Simulation summary

Compound; System; Theory; Remark; Energy of the initial state with respect to the neutral dangling bond plus free HF [eV]
a Ga dangling bond (backed by two As and one O) near the interface of Al2O3 on cation-terminated In0.5Ga0.5As(001); 0.5 Å into the In0.5Ga0.5As from interface 1, the upper cation-terminated (001) face of In0.5Ga0.5As against Al2O3, total charge 0, reaction: Ga• + HF → Ga-F + H; HISS; "one path at one site in one model; the released atom ends up bonded, not free; an end point may not be fully relaxed; the path dips below its start; the reactants have a lower arrangement; not checked against measurements"; -0.32